First-principles data

Cs2LiPO4 [Cmc2_1, No. 36]; r²SCAN; formation energy -2.45 eV per atom
LuBO3 [Cmcm, No. 63]; r²SCAN+rVV10; formation energy -3.39 eV per atom
LiB6C [Amm2]; HSE; formation energy -0.19 eV per atom
TlPb6NiSbSi6O21 [R-3, No. 148]; r²SCAN; formation energy -2.14 eV per atom